Computed values

## BaNbPt₄ (space group F4̄3m, cubic)
PET-OMat-S (machine-learned potential) results
formation energy: -0.13 eV per atom

## Ni₂Sb₂S₃Se₃ (space group R3, rhombohedral)
rev-vdW-DF2 results
formation energy: -0.23 eV per atom

## MgHgZnTe3 (space group Imm2)
LAK results
remark: doubtful: it includes the strain energy of another functional's geometry
formation energy: -0.49 eV per atom

## Zr₃C₂ (space group P6₃/mmc, hexagonal)
vdW-DF-cx results
remark: doubtful: it includes the strain energy of another functional's geometry
formation energy: -0.80 eV per atom

## Na₃Fe₂F₇ (space group I4/mmm, tetragonal)
PBE+U results
formation energy: -2.73 eV per atom

## barium calcium tungstate (space group I4/m, tetragonal)
DFT (r2SCAN) results
remark: doubtful: it includes the strain energy of another functional's geometry
formation energy: -3.08 eV per atom

## In3Al3P3Sb2As (space group Amm2)
DFT-PBE results
formation energy: -0.28 eV per atom

## LiGe₂N₃ (space group Cmc2₁, orthorhombic)
PET-OMAD-S (machine-learned potential) results
formation energy: -0.47 eV per atom

## SnGe₃Se₃Te (space group P4/mmm, tetragonal)
DFT-PBE results
remark: doubtful: it includes the strain energy of another functional's geometry
formation energy: -0.16 eV per atom

## KAlTe₂ (space group Amm2, orthorhombic)
r2SCAN+rVV10 results
remark: doubtful: it includes the strain energy of another functional's geometry
formation energy: -0.59 eV per atom

## Mn2SeTe (space group Cm)
AM05 results
remark: doubtful: it includes the strain energy of another functional's geometry
formation energy: -0.04 eV per atom

## Bi₂FeAlO₆ (space group R3, rhombohedral)
RPBE results
remark: not the ground state; doubtful: it includes the strain energy of another functional's geometry
formation energy: -1.47 eV per atom